According to PBE0-D3(BJ), the gas-phase reaction BF3 + H2O → BF2(OH) + HF (remark: not checked against measurements; the barrier from the reactants' complex may be much higher) has an activation enthalpy at 298 K (one step, from separated reactants) of 57.0 kJ/mol and an activation entropy at 298 K and 1 bar (one step, from separated reactants) of -142 J/(mol K).
According to scalar-relativistic LDA, the Cd + Ba system (two neutral atoms in free space) (lowest electronic state found, relative to the separate atoms) (remark: not checked against measurements) has an interaction energy (1.4 Å apart) of 55.54 eV, an interaction energy (1.5 Å apart) of 38.42 eV, an interaction energy (1.6 Å apart) of 26.85 eV, an interaction energy (1.8 Å apart) of 13.46 eV, an interaction energy (2 Å apart) of 6.973 eV and an interaction energy (2.2 Å apart) of 3.729 eV.
At the r2SCAN+rVV10 level, polar orthorhombic (Pca21) HfO2 with Dy on 12.5% of the cation sites and compensating vacancies on 3.12% of the O sites (stress-free, one quasi-random Hf28Dy4O62 cell, uniform polarization reversal with oxygen crossing the cation planes, through Pbcm) shows a mean travel of the anions relative to the cations of 0.754 Å and an effective charge of an anion over its travel of -2.02 e.
At the ωB97M-V/SMD//B3LYP-D4 level, the first transition state in the aqueous cleavage of the Si-N bond of Si(OPO(OH)2)(OH)2-NHSiH3 (a cluster model of nitride in phosphoric acid) by HF2⁻ (3 further explicit waters, etchant at 1 mol/L, associative path; at this point: Si-F forms and H transfer) shows a Si-N Wiberg bond order (bond to the leaving group) of 0.79, an intrinsic atomic orbital charge on the central Si of 1.87 e, an intrinsic atomic orbital charge on the leaving N of -1.20 e and a Si-F Wiberg bond order (forming bond) of 0.17.
At the r2SCAN+rVV10//rev-vdW-DF2 level, CH2NH* → CHNH* + H* on Ru(10-15) (remark: the same calculation in rev-vdW-DF2 missed its lab check) shows an activation barrier from the adsorbed reactant of 0.32 eV and an energy of the transition state relative to the gas-phase reactant of -2.28 eV.
According to RPBE//rev-vdW-DF2, the reaction CH3NH* → CH2NH* + H* on Si-terminated Mo5Si3(110) (remark: not checked against measurements) has a reaction energy (each species adsorbed separately) of 0.23 eV.
At the ωB97M-V/C-PCM//B3LYP-D4 level, the aqueous reaction C8H24O4Si4 (SMILES C[Si]1(C)O[Si](C)(C)O[Si](C)(C)O[Si](C)(C)O1) + H2O → Si(OH)(CH3)2(OSi(CH3)2(OSi(CH3)2(OSi(OH)(CH3)2))) (undissociated molecules at 1 mol/L in pure water, no explicit solvent) (remark: checked against only a few measurements) shows a Gibbs energy of reaction at 25 °C of 30.9 kJ/mol.
According to HSE06-D3(BJ)//r2SCAN+rVV10, the reaction N-H* + RuCpEt(CO)2 → N-RuEt(CO)2* + CpH (RuCpEt(CO)2 = dicarbonyl(cyclopentadienyl)(ethyl)ruthenium) at a full inhibitor layer of acetylacetone (enol) (bound by Hacac + NH2* → C5H7O2* + NH3; 3.4 per nm²), less one molecule per cell, on a-Si3N4 with 4.3 NH2/nm² and 4.3 NH/nm² (1.16 nm² cell) (remark: not checked against measurements; an unconfirmed saddle; its edge-sharing tetrahedra may be unusually reactive; one patch of a glass that a learned potential made; the slab has a lower form) has a transition-state energy (relative to the separated reactants) of 2.07 eV, an activation barrier (from the adsorbed state) of 2.86 eV and a shift of the transition-state energy by the inhibitor (inhibited less uninhibited surface, each at its best site) of 1.27 eV.
At the PW6B95-D3(BJ)//ωB97X-D3(BJ) level, the homogeneous gas-phase protolytic reaction between NbF5 and HCOOH producing Nb(HCOO)F4 and HF (remark: the same calculation in ωB97M-V missed its lab check on activation energies; the saddle lies below the separated products) shows an activation enthalpy at 298 K (from separated reactants, singlet path) of -1.4 kJ/mol.
At the r2SCAN+SOC + Boltzmann transport with a constant relaxation time level, BiPdSe (space group P213) (r2SCAN structure) (remark: the same calculation in r2SCAN missed its lab check on Hall coefficients for a constant mean free path; the mean Hall coefficient's sign depends on the scattering that is assumed) shows an ordinary weak-field Hall coefficient at 295 K (negative if electron-like) of -7.18 ×10⁻¹⁰ m³/C.
According to r2SCAN with HSE06 band edges, interstitial Au in bixbyite In2O3 (space group Ia-3) (with the pure elements as reservoirs) (remark: a lower state may be missing; not checked against measurements) has a formation energy with Fermi level in mid gap of 3.22 eV and a most stable charge with Fermi level in mid gap of 1 e.
According to ωB97M-V//ωB97X-D3(BJ), the gas-phase dissociation nPrCOOH → CH3CH2CH2CO2 + H (parent molecule: butyric acid) (remark: not checked against measurements) has a bond dissociation energy at 0 K of 4.69 eV.
According to r2SCAN+rVV10, wurtzite GaN with 25% Ca and 25% Si on the cation sublattice (stress-free, one quasi-random Ga24Ca12Si12N48 cell) has a mean Born effective charge of N (perpendicular to c) of -2.69 e and a mean Born effective charge of N (along c) of -2.75 e.
At the RPBE-D3//r2SCAN+rVV10 level, CH2 adsorbed on bare Ge(100), with buckled dimers (p(2×2)) (coverage 0.78 per nm², reacted: its C on 2 Ge, inserted into a surface bond, and in the surface 1 Ge-Ge bond opened) (remark: the same calculation in r2SCAN+rVV10 missed its lab check; other products may be lower) shows a reactive adsorption energy from the gas (negative if exothermic) of -3.97 eV.
At the rev-vdW-DF2 level, an AbA–CbC bilayer heterostructure with MoSe2 beneath H-MoSTe (atomic planes Te, Mo, S from the top down) (sites lettered from the bottom, anions in capitals, strained to a common lattice) (remark: not checked against measurements) shows a valence band maximum relative to the vacuum above of -3.922 eV and a conduction band minimum relative to the vacuum above of -3.535 eV.
According to rev-vdW-DF2//r2SCAN+rVV10, CH4 on the 2×1 reconstructed Si(100) surface terminated by one F per dimer atom (coverage 0.85 per nm², intact) (remark: not checked against measurements) has an adsorption energy (negative if bound) of -0.10 eV.
At the a collision-limit estimate on PBE0-D3(BJ) with Lindemann falloff level, the gas-phase reaction Ir(EtCp)(CO)2 → Ir(CO)2 + EtCp (remark: not checked against measurements; spin-orbit coupling is treated only roughly) shows a log10 of an upper bound on the rate constant in s⁻¹ (300 °C, in 100 Pa of N2) of -15.9.
At the B3LYP-D4/C-PCM with 12 explicit outer waters level, the monocation [Pb(C2H3O2)(H2O)3]⁺ in water solution (roughly square pyramidal, singlet, ligand bound by 2 carboxyl O; ligand, in any protonation state: acetate) shows a mean bond length from Pb to the ligand's carboxyl O of 2.616 Å, a mean bond length from Pb to water of 2.571 Å, a number of hydrogen bonds donated to the outer waters of 6 and a number of hydrogen bonds accepted from the outer waters of 4.
According to r2SCAN with semicore states, an O atom (bonded to 1 In and 2 Zn at 1.87 to 2.05 Å) in low-density amorphous InGaZnO4 (4.75 g/cm³) (defect-free, quenched sample 2) (remark: such values missed their lab check; a learned potential made the glass) has a quadrupole coupling C_Q of ¹⁷O of 6.25 MHz.
At the r2SCAN+rVV10 level, an interstitial Cr atom (Cr_i) in Ge4Se3S (space group P-1) (an ordered alloy) shows a Bader charge of the Cr atom (defect charge +3) of 1.20 e, a Bader charge of the Cr atom (defect charge +2) of 1.10 e, a Bader charge of the Cr atom (defect charge +1) of 0.98 e and a Bader charge of the Cr atom (defect charge 0) of 0.95 e.
At the B2GP-PLYP-D3(BJ)//ωB97X-D3(BJ) level, the gas-phase dissociative electron attachment e⁻ + MgCp(NCO) → MgCp⁻ + NCO (remark: not checked against measurements) shows a thermochemical threshold energy at 0 K of 4.04 eV.
At the B2GP-PLYP-D3(BJ)//ωB97X-D3(BJ) level, dissociative electron attachment to gas-phase SiHFClBr yielding Br⁻ and SiHFCl (remark: not checked against measurements) shows a thermochemical threshold energy at 0 K of 0.81 eV.
According to RPBE, diffusion of the interstitial H along the (112)[1-10] symmetric tilt grain boundary in C11b WSi2 (remark: not checked against measurements) has a migration barrier (along [1-10]) of 0.72 eV, a migration barrier (along [11-1]) of 1.17 eV, a migration barrier in the easiest direction minus the bulk's of 0.41 eV and a migration barrier in the easiest direction minus the bulk's, plus the segregation energy of -0.63 eV.
According to PBE0-D3(BJ)//ωB97X-D3(BJ), the gas-phase dissociative ionization e⁻ + HfF(NH3) → HfF + NH3⁺ + 2 e⁻ (remark: not checked against measurements) has a thermochemical threshold energy at 0 K of 10.97 eV.